crystal & system & method & remark & Hf 4f7/2 binding energy (referenced to the vacuum level of the adsorbate-free surface, calibrated to one measured line) [eV] \\
\hline
(-111)-oriented monoclinic HfO₂ after surface hydroxylation (2.3 × 10¹⁴ terminal and 2.3 × 10¹⁴ bridging OH groups/cm²) & surface Hf atom (bonded to 6 O, and to Cl of the adsorbate; 1.5 Å below the adsorbate-free surface's top heavy atom) beside intact adsorbed GeCl4, surface concentration Γ = 0.76 nm⁻² & r2SCAN ΔSCF on r2SCAN+rVV10 geometries & its lab check passed, but had no case like this; its calibration, in a metal, may not carry over; at best metastable, as a reacted form is lower; less sure for a transition metal in a compound & 21.63 \\